crystal; symmetry; method; remark; result
La2MgInN; P4/mmm; r²SCAN; metallic, and in good metals electrons carry most of the heat; "PBEsol Wiedemann-Franz electronic thermal conductivity κ_el at 300 K 16 W/(m·K); Pugh's ratio B/G 1.58; longitudinal sound velocity 4.69 km s⁻¹; v_t 2.75 km s⁻¹; average speed of sound 3.05 km s⁻¹; T_Debye 314 K; minimum lattice thermal conductivity 0.68 W/(m·K)"
ZnIn₂TeS₃; No. 1; r2SCAN+rVV10; -; incompressibility 40 GPa
Cs₂KMn₃F₁₂; No. 15; r2SCAN+U; -; "G 18.2 GPa; E 45.8 GPa; Poisson's coefficient ν 0.26; density 3.87 g/cm3; hydrostatic bulk modulus 30.7 GPa; elastic anisotropy index Aᵁ 0.27"
K₃Cu₂Br₂Cl₅; No. 139; r2SCAN+U+rVV10; -; "Cu 3d partial density of states at the Fermi level per eV per Cu atom 0.41; Br 4p partial density of states at the Fermi level per eV per Br atom 0.10; Cl 3p partial density of states at the Fermi level per eV per Cl atom 0.19"
Sr₄RhCu₃; No. 25; r²SCAN; -; "shortest Cu–Cu bond length 2.45 Å; shortest Rh–Cu distance 2.49 Å; shortest Sr–Rh distance 3.06 Å; shortest Sr–Cu distance 3.11 Å"
hexagonal MnNiGa; -; r²SCAN; -; "unscreened free-carrier plasma energy ħω_p 6.08 eV; minimum unscreened plasma energy over polarizations 5.95 eV; lowest plasmon frequency 15.05 eV; −ε_1/ε_2 at 633 nm 0.05; solar absorptance α_s (opaque) 41 %; VLT (10 nm film) 28 %"
GdYI₆; No. 5; r2SCAN+rVV10; -; net magnetization 0.88 Bohr magnetons per atom
HfTaAlC; P-6m2; r²SCAN; -; "2p orbital population per C atom (occupied states) 3.3; centroid of the occupied C 2p PDOS (E_F = 0) -4.46 eV"
Sr2Au4Zn3Al; P-4m2; r²SCAN; -; "unscreened free-carrier plasma energy ħω_p 4.65 eV; minimum unscreened plasma energy over polarizations 3.56 eV; lowest plasmon frequency 8.52 eV; −ε_1/ε_2 at 633 nm 0.84; solar absorptance α_s (opaque) 28 %; VLT (10 nm film) 28 %"
UAuGe; No. 194; r²SCAN; -; "shortest Au–Ge distance 2.59 Å; shortest U–Au distance 3.08 Å; shortest U–Ge distance 3.10 Å"
FrNiVF₆; No. 74; r2SCAN+U shifted to the HSE06 gap; -; "n_a(589 nm) 1.57; refractive index along the b axis at 589 nm 1.54; c-axis refractive index at 589 nm 1.57"
Zr₂Ir₂Ge; No. 15; r²SCAN; -; "color coordinate L* 76; a* 2; CIE b* 1; chroma in the CIE L*a*b* colour space 2"